DFT results

MgLaCu$_2$Al [I$\bar{4}$m2, No. 119]
functional: PET-OMat-S (machine-learned potential)
remark: without LO-TO splitting
highest zone-center phonon: 286 cm-1

KNa$_2$Au$_3$SbP [R3m, No. 160], +1.6% (0001) biaxial strain, out-of-plane dimension fixed
functional: GGA-PBEsol
remark: without LO-TO splitting
highest zone-center phonon: 326 cm-1

RbIrF$_6$ [R$\bar{3}$m, No. 166]
functional: GGA-PBEsol
remark: without LO-TO splitting
highest zone-center phonon: 649 cm-1

NiGe [P2$_1$3, No. 198]
functional: PET-MAD-S 1.6 (machine-learned potential)
remark: without LO-TO splitting
highest zone-center phonon: 253 cm-1

Nb$_2$IrCo$_3$ [R$\bar{3}$m, No. 166]
functional: HSE
remark: without LO-TO splitting
highest zone-center phonon: 356 cm-1

LiThNSe [R$\bar{3}$m, No. 166]
functional: r²SCAN
remark: without LO-TO splitting
highest zone-center phonon: 567 cm-1

Ca$_2$Al$_2$Se$_5$ [P$\bar{3}$m1, No. 164]
functional: rVV10
remark: without LO-TO splitting
highest zone-center phonon: 444 cm-1

MgAcGeBr [R$\bar{3}$m, No. 166], under 0.5 GPa
functional: MACE-MPA-0+D3(BJ) (machine-learned potential)
remark: without LO-TO splitting
highest zone-center phonon: 262 cm-1

CsKPtH$_2$ [R3m, No. 160]
functional: GGA-PBEsol
remark: without LO-TO splitting
highest zone-center phonon: 2044 cm-1

Ir$_4$N [Pm$\bar{3}$m, No. 221]
functional: SevenNet-l3i5 (machine-learned potential)
remark: without LO-TO splitting
highest zone-center phonon: 246 cm-1

Li$_2$MgZrSe$_4$ [P2/m, No. 10]
functional: GGA-PBEsol
remark: without LO-TO splitting
highest zone-center phonon: 309 cm-1

BaSrZn [F$\bar{4}$3m, No. 216]
functional: GGA-PBEsol
remark: without LO-TO splitting
highest zone-center phonon: 99 cm-1